Computed values

Formula; Case; Functional; Remark; Cell length a [angstrom]
zinc blende AlN co-doped with 4.17% Be and 4.17% Ti on the cation sites; zero stress, one Al44Be2Ti2N48 special quasirandom structure (SQS); r2SCAN+rVV10; not checked against measurements; 4.362
zinc blende GaN co-doped with 4.17% Li and 4.17% Nb on the cation sites; zero stress, one Ga44Li2Nb2N48 special quasirandom structure (SQS); PBEsol; not checked against measurements; 4.515
zinc blende GaN co-doped with 16.7% Ca and 16.7% Sn on the cation sites; zero stress, one Ga32Ca8Sn8N48 special quasirandom structure (SQS); r²SCAN; not checked against measurements; 4.696
zinc blende GaN co-doped with 4.17% Sr and 4.17% Si on the cation sites; zero stress, one Ga44Sr2Si2N48 special quasirandom structure (SQS); r²SCAN; not checked against measurements; 4.527